Simulation summary

r2SCAN on HSE06 geometries run on cubic diamond (carbon), substitutional Co dopant, charge -1, spin 1, about C3v symmetry, nucleus: C with 3 C at 1.51 to 1.52 Å and 1 Co at 1.76 Å, 1.76 Å from the atom with the most spin (remark: in a test radical the isotropic part was over 25% off the all-electron value) finished: isotropic ¹³C hyperfine coupling constant = -17.6 MHz, axial component b of the carbon-13 hyperfine tensor (A∥ = a + 2b) = -1.64 MHz
RPBE run on tungsten adatom on titanium (0001) (remark: the same calculation in r2SCAN+rVV10 missed its lab check on metal adatoms; functionals disagree on its spin) finished: adsorption energy relative to the free atom (negative = bound) = -5.400 eV